DFT results

Task: estimate the r2SCAN result for PtGeSe (Pca2<sub>1</sub>, #29).
Answer: gravimetric heat capacity at constant volume (298 K) 0.202 J/g·K